Computed values

Ge2CO2 (No. 119), -3% biaxial strain in (001), no Poisson relaxation by PBE+D3 → computed band gap 1.64 eV